Q: What does r2SCAN on HSE06 geometries give for Sn-site Zn neighboring a missing O atom in cassiterite (SnO2) (charge +1, spin 1/2, about Cs symmetry, nucleus: Sn with 6 O at 1.99 to 2.17 Å, 2.17 Å from the atom with the most spin) (remark: the isotropic part lacks core polarization)?
A: The isotropic component of the tin-119 hyperfine tensor is 135 MHz and the anisotropic ¹¹⁹Sn hyperfine coupling constant b (A∥ = a + 2b) is 6.29 MHz.